DFT results

With transition-state theory on r²SCAN+rVV10, we obtain for MoCl5 adsorbed on a full inhibitor layer of aniline (bound by aniline + OH* → C6H6N* + H2O; 4.6 per nm²) on monoclinic HfO2(-111) hydroxylated to 2.3 OH/nm² at terminal sites and 2.3 OH/nm² at bridging sites (1.31 nm² cell) (remark: not checked against measurements; with estimated vibrations) an activation energy of non-dissociative desorption at 400 °C (Arrhenius) of 0.53 eV, a lg(A/s⁻¹) for desorption of the undissociated molecule, T = 400 °C of 16.5, a 250 °C rate constant for desorption as the intact molecule, as log10(k/s⁻¹) of 11.4 and a 400 °C rate constant for desorption as the intact molecule, as log10(k/s⁻¹) of 12.6.